First-principles data

rhombohedral perovskite lanthanum aluminum oxide, Sb dopant on an Al site, charge 0, atom: O with 1 Al at 1.80 Å, 1 Sb at 2.18 Å and 4 La at 2.37 to 3.22 Å, 2.2 Å from the defect; PBEsol ΔSCF on r2SCAN geometries (remark: such values missed their lab check); O 1s core-level shift relative to the perfect crystal -0.66 eV
amorphous Ga2O3, O atom (bonded to 3 Ga; 3.90 Å from the defect) at an O vacancy holding one H (charge -1; as H on metal; the missing O was bonded to 3 Ga; nearest metals Ga at 1.6 Å, Ga at 1.9 Å, Ga at 2.1 Å, Ga at 3.2 Å and Ga at 3.4 Å); r2SCAN meta-GGA (remark: not checked against measurements; a learned potential made the glass; metals trap two of the electrons; without the cell's charged background, about 0.2 eV higher per unit of positive charge; with the core hole its sign may differ); O 1s binding energy shift without final-state effects, relative to the O average in the defect-free film 0.59 eV; defect-induced initial-state shift in the O 1s binding energy of the same atom 0.19 eV